We ran GGA-PBEsol on a single F adatom on Ir(110) (remark: the same calculation in r2SCAN+rVV10 missed its lab check on barriers; the saddle is unconfirmed) and found that its hopping diffusion barrier along the second easiest direction is 0.265 eV.